First-principles data

| crystal | symmetry | case | theory | theoretical energy gap [eV] | expt. |
|---|---|---|---|---|---|
| AgAlTe2 | I-42d | +1.6% uniaxial strain along [110], other dimensions held | HSE06 | 1.99 | unstrained AgAlTe2 (I-42d): band gap 2.27 eV |
| trigonal Al2 In1 N3 | P3m1 | -1.5% [0001] uniaxial strain | HSE06 | 2.46 | - |